| Formula | Space group | System | Method | Remark | Isotropic ¹³⁹La hyperfine coupling a [MHz] | Axial ¹³⁹La hyperfine coupling b (A∥ = a + 2b) [MHz] |
|---|---|---|---|---|---|---|
| hexagonal lanthanum(III) oxide | P-3m1 | complex of a vacant O site and a Ge atom occupying a La lattice site, charge 0, spin 1/2, on the O site with 4 La at a mean 2.39 Å, about Cs symmetry, nucleus: La with 6 O at 2.36 to 2.56 Å, 3.97 Å from the atom with the most spin, mean of 2 alike | r2SCAN on HSE06 geometries | this charge is never the stable one; the isotropic part lacks core polarization | 32.4 | 5.22 |